r²SCAN gives PdSi2P3 in Imm2 a C11 of 190 GPa, a C12 of 45.0 GPa, a C13 of 76.4 GPa, a C22 of 200 GPa, a C23 of 88.2 GPa and a C33 of 173 GPa.
r²SCAN gives trigonal LaHfSbO$_{6}$ in P312 an E$_{hull}$ of 37 meV atom⁻¹, a cohesive energy (E$_{coh}$) of 6.27 eV/atom, a volumetric mass density of 6.84 g/cm3 and a formation energy with SOC of -2.945 eV/atom.
r²SCAN+rVV10 predicts that monoclinic Na$_{2}$LaCeSe$_{4}$ in P2/m has a lanthanum electric field gradient (V$_{zz}$) of 3.47 ×10²¹ V/m², a lanthanum electric field gradient (EFG) asymmetry parameter of 0.09, an unsigned quadrupole coupling constant (QCC) of La of 17.3 MHz and a highest ν$_{NQR}$(La) of 3.70 MHz.
HSE predicts that rhombohedral Mn$_{2}$TiSnO$_{6}$ in R3 has a calculated lowest direct bandgap of 3.33 eV and a calculated band gap in the presence of spin-orbit coupling of 3.11 eV.
HSE gives tetragonal Na$_{4}$PuO$_{5}$ in I4/m a calculated lowest direct bandgap of 2.85 eV.
r²SCAN gives tetragonal SrNb$_{4}$O$_{6}$ in P4/mmm a worst-axis resistivity scaling figure of merit ρ$_{0}$ × λ of 24.3 ×10⁻¹⁶ Ω m².
r²SCAN predicts that KCrS2 in R-3m has a magnetic moment of 0.8 μB per atom.
r²SCAN predicts that cubic Pt$_{4}$Sn$_{12}$Bi in Im-3 has an average Bader charge of Pt of -1.23 e, an average Bader charge of Sn of 0.40 e and an average Bader charge of Bi of 0.08 e.
r²SCAN predicts that orthorhombic ordered RhSn$_{0.5}$Si$_{0.5}$ in Pmmn has a spectral width of the indefinite-permittivity range of 0.00 eV and an avg. Im ε$_{inter}$ for λ from 800 to 2500 nm of 19.
r²SCAN gives cubic Fe$_{2}$GaSi in Pm-3m a real part of the dielectric constant at a wavelength of 633 nm of 6.5 and an ε$_{2}$ at 633 nm of 23.
r²SCAN predicts that orthorhombic Sc$_{2}$Se in Cmcm has a worst-axis resistivity scaling figure of merit ρ$_{0}$ × λ of 43.9 ×10⁻¹⁶ Ω m².
r²SCAN shifted to the HSE06 gap predicts that La2GeWO8 in I-4 has an ordinary refractive index at 589 nm of 2.06 and a c-axis refractive index at 589 nm of 2.01.